Computed values

Q: What does DFT (PBEsol) give for Cd solute in Ag at T = 400 °C?
A: The impurity relaxation volume is 1.99 Å3 and the ν0 is 1.95 THz.